Calculated properties

ordered Ba1.5Ca0.5Zn (P4mm) / r2SCAN+rVV10 / bulk modulus B 17 GPa
FeCo8 (I4/mmm) / r2SCAN+rVV10 / bulk modulus B 212 GPa
ordered Mg0.25Hg0.5Zn0.25Se (I-4) / r2SCAN+rVV10 / bulk modulus B 56 GPa
double perovskite Ba2MgMoO6 / DFT-r2SCAN / bulk modulus B 134 GPa
Zr5Te (C2/m) / DFT-r2SCAN / bulk modulus B 96 GPa
Hf2Nb3Si4 (P4_12_12) / DFT-r2SCAN / bulk modulus B 184 GPa
TiNb6Mo3 (P21/m) / DFT-r2SCAN / bulk modulus B 191 GPa
Hf24PbSi15 (Imm2) / DFT-r2SCAN / bulk modulus B 147 GPa
Mn3FeSi4 (R3) / DFT-r2SCAN / bulk modulus B 190 GPa
Ta3Re (Fm-3m) / DFT-r2SCAN / bulk modulus B 250 GPa
Sc3Rh5B2 (P4/mbm) / r2SCAN+rVV10 / bulk modulus B 195 GPa
Zr3BiTe (P21/m) / DFT-r2SCAN / bulk modulus B 74 GPa
Mg7Sn (P-6m2) / DFT-r2SCAN / bulk modulus B 43 GPa
HgZn2O3 (Fdd2) / DFT-r2SCAN / bulk modulus B 127 GPa
Li2BaMg2Ge2 (R-3m) / r2SCAN+rVV10 / bulk modulus B 41 GPa
TiNb5C5 (C2/m) / DFT-r2SCAN / bulk modulus B 269 GPa
Ni2Te (P4/nmm) / r2SCAN+rVV10 / bulk modulus B 136 GPa
Li2HgSiSe4 (I-42m) / r2SCAN+rVV10 / bulk modulus B 40 GPa
CaPb3Te4 (Pm-3m) / DFT-r2SCAN / bulk modulus B 42 GPa
CuCdGaS3 (I-42d) / DFT-r2SCAN / bulk modulus B 75 GPa
CdSe2O5 (C2/c) / DFT-r2SCAN / bulk modulus B 37 GPa
Lu8CoGe3O20 (P1) / DFT-r2SCAN / bulk modulus B 84 GPa
orthorhombic Y2Mo3O12 (Pbcn) / DFT-r2SCAN / bulk modulus B 31 GPa
AsSe2 (C2) / r2SCAN+rVV10 / bulk modulus B 19 GPa
Re3Fe (I4/mmm) / DFT-r2SCAN / bulk modulus B 324 GPa
Er2PdGa3 (Cm) / DFT-PBEsol / bulk modulus B 97 GPa
Ag32Sn7ReSe32 (Cm) / r2SCAN+rVV10 / bulk modulus B 42 GPa
Hf2NiAl3 (P6_3/mmc) / DFT-r2SCAN / bulk modulus B 134 GPa
Ruddlesden-Popper Ba2PbO4 / r2SCAN+rVV10 / bulk modulus B 102 GPa
Cu2CdSiTe2S2 (C2) / DFT-r2SCAN / bulk modulus B 65 GPa
half-Heusler LiMgSb / DFT-r2SCAN / bulk modulus B 38 GPa
Pd2Cu (I4/mmm) / DFT-r2SCAN / bulk modulus B 178 GPa